Formula & Symmetry & System & Functional & Surface energy σ [J m⁻²] \\
\hline
LaPd2Si2 & I4/mmm & (100) surface, 4.3 Å film & PBE & 1.30 \\